Calculated properties

| Crystal | Symmetry | Case | Method | Remark | Result |
|---|---|---|---|---|---|
| Ga<sub>2</sub>AsBi | P-4m2 | (110) biaxial strain, ε<sub>∥</sub> = -2.25%, ε<sub>⊥</sub> = 0 | AM05 | - | E<sub>strain</sub> 10.18 meV/atom; ⟨σ<sub>∥</sub>⟩ (tension positive) -2.810 GPa |
| FeCo<sub>3</sub>PdNi<sub>3</sub> | P-4m2 | under uniaxial strain of -2.4% in the [001] direction | SevenNet-0 (machine-learned potential) | - | atomic volume 11.4 Å3/atom |
| FeCo<sub>2</sub>Ga | Cmmm | +3% isotropic strain within the (001) plane | r2SCAN meta-GGA | - | DOS near E<sub>F</sub> (about ±0.2 eV) 0.384 states/eV per atom; electron spin polarization in an energy window around E<sub>F</sub> -8.38 %; maximum spin magnetic moment on a single atom 3.014 μ_B; E<sub>strain</sub> 16.24 meV/atom; ⟨σ<sub>∥</sub>⟩ (tension positive) 7.712 GPa |
| In3AlN4 | Cm | +1.5% biaxial strain in the (001) plane, other dimensions held | r2SCAN meta-GGA | - | calculated direct band gap 0.658 eV |
| hafnium germanate (HfGeO<sub>4</sub>) | P-4m2 | - | MACE-MPA-0 (machine-learned potential) | - | frequency of the lowest Γ-point optical mode (negative values denote imaginary frequencies) 36.60 cm^-1 |
| ZrSnO<sub>4</sub> | Cmmm | -3% isotropic strain within the (010) plane | MACE-MPA-0 (machine-learned potential) | without LO-TO splitting | highest phonon wavenumber at q = 0 (without LO–TO splitting) 777 cm^-1 |
| K<sub>4</sub>PBr | R-3m | - | PET-OMAD-S (machine-learned potential) | without LO-TO splitting | highest phonon wavenumber at q = 0 (without LO–TO splitting) 216 cm^-1 |
| Ti3HfCN3 | R3m | +4.5% biaxial strain in the (0001) plane | PET-OMAD-S (machine-learned potential) | - | atomic volume 10.6 Å3/atom |